Calculated properties

formula	symmetry	case	experiment	method	remark	result
ZnTe with 35% CdTe, doped with 10^17.8 cm⁻³ As, grown at 1000 °C with anion share 0.25	-	-	-	VASP (PBEsol with hybrid band edges)	-	log10 of the free hole concentration p in cm⁻³ 17.64; acceptor energy level 0.0577 eV; log10 of the compensating charge concentration in cm⁻³ 16.03; supersaturation Δμ -0.776 eV
PuCo3	C2/m	-	-	r2SCAN	-	magnetic moment per atom 0.3 μB per atom
calcium magnesium scandium oxide (CaMgSc2O5)	Cmcm, #63	-	-	r2SCAN	-	density ρ 3.80 g/cc; cohesive energy (E_coh) 6.40 eV atom⁻¹
Cs-Pd-Pb compound CsPd3Pb5	P6/mmm, #191	(0001) slab, another cut	-	r2SCAN	-	γ_surf 0.2 J/m^2
BAs with Be impurities at 10^18.3 cm⁻³, grown at 900 °C under conditions corresponding to 0.24 on a scale from anion-poor (0) to anion-rich (1)	-	-	-	VASP (PBEsol with hybrid band edges)	-	log10 of the free hole concentration p in cm⁻³ 18.14; acceptor energy level 0.0474 eV; log₁₀ of the solute saturation concentration in cm⁻³ 19.22; supersaturation Δμ -0.439 eV
barium aluminum silicide (Ba3Al2Si2)	Immm, #71	-	-	r2SCAN	-	enthalpy of formation -0.5 eV atom⁻¹
L10 TiRh	-	-	TiRh (phase not stated): density = 8.31 g/cm³	r2SCAN	-	density ρ 8.50 g/cc; energy above the convex hull of competing phases 24 meV atom⁻¹; cohesive energy (E_coh) 5.85 eV atom⁻¹; electronic density of states at the Fermi level N(E_F) 1.12 per eV per atom
SnClF	P4/nmm, #129	-	-	r2SCAN	-	density ρ 4.86 g/cc; cohesive energy (E_coh) 3.56 eV atom⁻¹
Ni3Sb2Se2	C2/m	(001) surface, no spin	-	r2SCAN	-	electron work function 4.7 eV
Si: the Si(001) surface with 2 B and 4 H added, structure 43ed55	-	-	-	our DFT code (PBEsol)	-	energy relative to the starting structure 0.05 eV
K-Pd-Tl-Al compound KPd2TlAl	I4/mmm, #139	-	-	r²SCAN+rVV10	-	magnetic moment per atom 0.0 μB per atom
rhombohedral KIO3	-	-	KIO3 (P1): optical gap = 4.02 eV (single crystal, 298 K, optical absorption edge)	evGW0	-	theoretical band gap 5.0 eV
rubidium lutetium sulfide (RbLuS2)	R-3m, #166	-	-	the study of doping limits (r²SCAN+rVV10, against HSE06's band edges)	-	p-type Fermi level limit above E_v -0.40 eV; depth of the n-type pinning level below the bottom of the conduction band -0.65 eV
Pt-Au-Cd compound Pt7Au2Cd3	P2/m, #10	-	-	PBE	-	magnetic moment per atom 0.0 μB per atom
CaPd6Tl	Pmma	-	-	r2SCAN	-	magnetic moment per atom 0.0 μB per atom
PrMgGe	P4/nmm	-	-	r2SCAN	4f moments left out	magnetic moment per atom 0.3 μB per atom
Sr2PBr	R-3m	interstitial H	-	the study of a defect (r²SCAN+rVV10, against HSE06's band edges)	-	formation energy of H_i⁺ at the VBM -0.23 eV; E_form (mid-gap Fermi level, growth conditions favoring the defect) 0.88 eV
Mo2O5Cl2	C2/m	-	-	r²SCAN+D4	-	mean atomic volume 18 Å³/atom
silver cadmium indium sulfide (AgCdInS3)	R3m, #160	-	-	DD-RSH-CAM with spin-orbit coupling	-	theoretical band gap 1.5 eV
sodium thallium iodide (Na3TlI4)	Pm-3m, #221	-	-	the study of doping limits (r²SCAN+rVV10, against HSE06's band edges)	-	p-type Fermi level limit above E_v -1.40 eV; depth of the n-type pinning level below the bottom of the conduction band 1.77 eV
Y3BiO4Br4	Pmm2, #25	-	-	HSE06	-	theoretical band gap 4.8 eV
barium magnesium silicide (BaMgSi)	P4/nmm, #129	-	-	r2SCAN	-	magnetic moment per atom 0.0 μB per atom
potassium samarium molybdenum oxide (KSmMo2O8)	I-4, #82	-	-	r2SCAN	-	electron polaron level below the CBM 1.59 eV; electron self-trapping energy 0.67 eV; Mo-centered electron polaron level depth 1.59 eV
cesium thallium fluoride (CsTl2F3)	P21/m, #11	(100) slab	-	r²SCAN+rVV10	-	γ_surf 0.2 J/m^2